Calculated properties

Pb2BiLa3Sn2O12 in R3 / HSE06 hybrid DFT (remark: doubtful: it includes the strain energy of another functional's geometry) / ΔH_mix relative to SnBi2PbO6 (R3) and SnLa2PbO6 (R3): 11.84 meV per atom
SnLaBiPbO6 in R3 / r2SCAN meta-GGA (remark: doubtful: it includes the strain energy of another functional's geometry) / ΔH_mix relative to SnBi2PbO6 (R3) and SnLa2PbO6 (R3): 15.21 meV per atom
Pb2Bi3LaSn2O12 in R3 / DFT (PBEsol) (remark: doubtful: the cell and its end members may not have kept one structure) / ΔH_mix relative to SnBi2PbO6 (R3) and SnLa2PbO6 (R3): -12.25 meV per atom